Computed values

Within r²SCAN, SnPbGe2 [Pmc2_1, No. 26] (+1.6% (001) biaxial strain, out-of-plane dimension fixed) is found to have a nearest-neighbor distance averaged over all atoms of 2.706 angstrom, a minimum first-shell distance around Sn of 2.683 angstrom and a longest center-to-vertex distance in the Sn coordination polyhedron of 2.699 angstrom.
SrPdO3 [C2/m, No. 12] (lattice fixed to that of BaPdO3) was studied in r²SCAN, where its nearest-neighbor distance averaged over all atoms equals 2.157 angstrom and its mean bond length between the Sr site and its 9 nearest neighbours equals 2.861 angstrom.
Within r²SCAN, BeAg2PbSe4 [I-4, No. 82] (lattice fixed to that of BeAg2GeSe4) is found to have a nearest-neighbor distance averaged over all atoms of 2.327 angstrom and a mean bond length between the Pb site and its 4 nearest neighbours of 2.619 angstrom.
Within r²SCAN, Ti2Pd3Ag [P4mm, No. 99] (lattice fixed to that of Hf2Pd3Ag) is found to have a nearest-neighbor distance averaged over all atoms of 2.750 angstrom and a mean bond length between the Ti site and its 10 nearest neighbours of 2.838 angstrom.